Computed values

* amorphous InGaZnO4 of low density (5.53 g/cm³), O atom (neighbours Ga at 1.87 Å (which has 4 O), Zn at 1.95 Å (3 O), Zn at 2.05 Å (4 O), In at 2.38 Å (6 O); 3.64 Å from the defect) at an O vacancy holding one H (charge -1; as H on metal; the missing O was bonded to 1 Ga and 2 Zn; nearest metals Ga at 1.8 Å, Zn at 2.1 Å, Zn at 2.6 Å, In at 2.9 Å and Ga at 3.1 Å): r²SCAN (remark: not checked against measurements; a learned potential made the glass; the structure isn't a minimum in HSE06; it may ionize in a larger cell; metals trap two of the electrons, and in HSE06 such forms are almost never as stable as charge +1; includes a lasting rearrangement of the glass; without the cell's charged background, about 0.2 eV higher per unit of positive charge; with the core hole its sign may differ) initial-state O 1s binding-energy shift (relative to its element's mean in the defect-free film) 0.40 eV, initial-state O 1s binding-energy shift (relative to the same atom without the defect) 0.39 eV